Computed values

[r2SCAN with spin–orbit coupling] trigonal Sr3Fe2TeO9 (P-3c1, #165): Fe orbital moment for magnetization along the c axis = 0.017 μ_B, orbital contribution to the Fe magnetic moment with spins oriented along the a axis = 0.017 μ_B
[r2SCAN with spin–orbit coupling] tetragonal MnFe4B2P (I4/mcm, #140): orbital contribution to the B magnetic moment with spins oriented along the a axis = -0.002 μ_B, orbital contribution to the P magnetic moment with spins oriented along the a axis = -0.001 μ_B
[r2SCAN with spin–orbit coupling] tetragonal Cr2Rh9Cu (P4/mmm, #123): Cr orbital moment for magnetization along the c axis = 0.016 μ_B, orbital contribution to the Cr magnetic moment with spins oriented along the a axis = 0.014 μ_B
[r2SCAN with spin–orbit coupling] tetragonal FeCoRh4Ga2 (P4/mmm, #123): Fe orbital moment for magnetization along the c axis = 0.061 μ_B, Rh orbital moment for magnetization along the c axis = 0.021 μ_B, orbital contribution to the Fe magnetic moment with spins oriented along the a axis = 0.059 μ_B, orbital contribution to the Rh magnetic moment with spins oriented along the a axis = 0.021 μ_B
[r2SCAN with spin–orbit coupling] trigonal NaBiMnCl6 (P-31c, #163): Mn orbital moment for magnetization along the c axis = 0.005 μ_B, Mn orbital magnetic moment (spin quantization axis along [1 −1 0]) = 0.005 μ_B
[r2SCAN with spin–orbit coupling] monoclinic VNi6Pt2 (C2/m, #12): orbital moment per V atom for M ∥ [0.22 0 1] = -0.013 μ_B, orbital moment per Pt atom for M ∥ [0.22 0 1] = 0.045 μ_B, V orbital magnetic moment (spin quantization axis along b) = -0.014 μ_B, Pt orbital magnetic moment (spin quantization axis along b) = 0.047 μ_B
[r2SCAN with spin–orbit coupling] V2CuSb3 (P-4m2): V orbital moment for magnetization along the c axis = -0.002 μ_B, orbital contribution to the V magnetic moment with spins oriented along the a axis = -0.013 μ_B
[r2SCAN with spin–orbit coupling] hexagonal TaWCo6 (P-6m2, #187): W orbital moment for magnetization along the c axis = -0.003 μ_B, Ta orbital magnetic moment (spin quantization axis along [120]) = -0.002 μ_B, W orbital magnetic moment (spin quantization axis along [120]) = 0.009 μ_B
[r2SCAN with spin–orbit coupling] V5Co (Cmmm): Co orbital magnetic moment (spin quantization axis along b) = 0.042 μ_B
[r2SCAN with spin–orbit coupling] orthorhombic V2RuIr (Immm, #71): Ir orbital magnetic moment (spin quantization axis along b) = 0.009 μ_B
[r2SCAN with spin–orbit coupling] orthorhombic Pd2NiGa (Fmmm, #69): Ni orbital moment for magnetization along the c axis = 0.070 μ_B
[r2SCAN with spin–orbit coupling] FeNi5Pt6 (Cmmm): orbital contribution to the Fe magnetic moment with spins oriented along the a axis = 0.074 μ_B, Fe orbital moment for magnetization along the c axis = 0.073 μ_B
[r2SCAN with spin–orbit coupling] tetragonal Mn2Co4Ga2C (I4/mmm, #139): Mn orbital moment for magnetization along the c axis = 0.018 μ_B, orbital contribution to the Mn magnetic moment with spins oriented along the a axis = 0.015 μ_B
[r2SCAN with spin–orbit coupling] orthorhombic RuTa2O7F (Cmmm, #65): Ru orbital moment for magnetization along the c axis = -0.023 μ_B, orbital contribution to the Ru magnetic moment with spins oriented along the a axis = -0.019 μ_B
[r2SCAN with spin–orbit coupling] Ti2MnNiPt2Ga2 (P-4m2): orbital contribution to the Ni magnetic moment with spins oriented along the a axis = 0.017 μ_B, orbital contribution to the Ga magnetic moment with spins oriented along the a axis = 0.002 μ_B
[r2SCAN with spin–orbit coupling] NbMnIr6 (P-6m2): Nb orbital magnetic moment (spin quantization axis along [120]) = 0.001 μ_B, orbital contribution to the Nb magnetic moment with spins oriented along the a axis = 0.003 μ_B
[r2SCAN with spin–orbit coupling] tetragonal Sc2FeIr9 (P4/mmm, #123): orbital contribution to the Fe magnetic moment with spins oriented along the a axis = 0.053 μ_B
[r2SCAN with spin–orbit coupling] monoclinic NiRh2Ir (C2/m, #12): orbital moment per Ni atom for M ∥ [−0.09 1 −0.61] = 0.038 μ_B, orbital moment per Rh atom for M ∥ [−0.09 1 −0.61] = 0.000 μ_B, orbital moment per Ni atom for M ∥ [−0.23 1 0.66] = 0.035 μ_B, orbital moment per Rh atom for M ∥ [−0.23 1 0.66] = 0.005 μ_B
[r2SCAN with spin–orbit coupling] Sc2CoPtC (P4/mmm): Sc orbital moment for magnetization along the c axis = -0.010 μ_B, Co orbital moment for magnetization along the c axis = 0.047 μ_B, C orbital moment for magnetization along the c axis = -0.004 μ_B, orbital contribution to the Sc magnetic moment with spins oriented along the a axis = -0.008 μ_B, orbital contribution to the Co magnetic moment with spins oriented along the a axis = 0.029 μ_B
[r2SCAN with spin–orbit coupling] hexagonal FeNi (P6_3/mmc, #194): Fe orbital moment for magnetization along the c axis = 0.061 μ_B, orbital contribution to the Fe magnetic moment with spins oriented along the a axis = 0.053 μ_B
[r2SCAN with spin–orbit coupling] monoclinic MnTaS4 (P2/m, #10): orbital moment per Mn atom for M ∥ [1 0 −0.06] = -0.003 μ_B, orbital moment per Ta atom for M ∥ [1 0 −0.06] = -0.017 μ_B, orbital moment per Mn atom for M ∥ [0.38 0 1] = 0.003 μ_B, orbital moment per Ta atom for M ∥ [0.38 0 1] = -0.020 μ_B
[r2SCAN with spin–orbit coupling] monoclinic lithium iron(III) diphosphate (LiFeP2O7) (P2_1, #4): orbital moment per Fe atom for M ∥ [1 0 0.20] = 0.013 μ_B, Fe orbital magnetic moment (spin quantization axis along b) = 0.014 μ_B
[r2SCAN with spin–orbit coupling] tetragonal ZrMn2Pt9 (P4/mmm, #123): Zr orbital moment for magnetization along the c axis = 0.008 μ_B, Mn orbital moment for magnetization along the c axis = 0.023 μ_B, orbital contribution to the Zr magnetic moment with spins oriented along the a axis = 0.010 μ_B, orbital contribution to the Mn magnetic moment with spins oriented along the a axis = 0.023 μ_B
[r2SCAN with spin–orbit coupling] Hf6MnSn2 (P-62m): Mn orbital moment for magnetization along the c axis = -0.037 μ_B
[r2SCAN with spin–orbit coupling] tetragonal ScCo2As2 (P4/nmm, #129): orbital contribution to the Sc magnetic moment with spins oriented along the a axis = -0.005 μ_B
[r2SCAN with spin–orbit coupling] orthorhombic Mn2Pd7Cu2 (Imm2, #44): Mn orbital magnetic moment (spin quantization axis along b) = 0.018 μ_B, orbital contribution to the Mn magnetic moment with spins oriented along the a axis = 0.020 μ_B
[r2SCAN with spin–orbit coupling] hexagonal Sc6FeBi2 (P-62m, #189): Fe orbital moment for magnetization along the c axis = 0.049 μ_B, orbital contribution to the Fe magnetic moment with spins oriented along the a axis = 0.047 μ_B
[r2SCAN with spin–orbit coupling] rhombohedral Zr2Fe3Al (R-3m, #166): Zr orbital moment for magnetization along the c axis = -0.016 μ_B, Fe orbital moment for magnetization along the c axis = 0.049 μ_B, orbital contribution to the Zr magnetic moment with spins oriented along the a axis = -0.008 μ_B, orbital contribution to the Fe magnetic moment with spins oriented along the a axis = 0.046 μ_B
[r2SCAN with spin–orbit coupling] rhombohedral Co2NiPtAl4 (R-3m, #166): orbital contribution to the Co magnetic moment with spins oriented along the a axis = 0.032 μ_B
[r2SCAN with spin–orbit coupling] LuFe6Ge6 (P6/mmm): Fe orbital moment for magnetization along the c axis = 0.062 μ_B, orbital contribution to the Fe magnetic moment with spins oriented along the a axis = 0.063 μ_B
[r2SCAN with spin–orbit coupling] tetragonal La2Ni3RuAs4 (P-4m2, #115): Ru orbital moment for magnetization along the c axis = 0.010 μ_B, orbital contribution to the Ru magnetic moment with spins oriented along the a axis = 0.004 μ_B
[r2SCAN with spin–orbit coupling] orthorhombic molybdenum(IV) fluoride (MoF4) (Fmmm, #69): Mo orbital moment for magnetization along the c axis = -0.190 μ_B, orbital contribution to the Mo magnetic moment with spins oriented along the a axis = -0.075 μ_B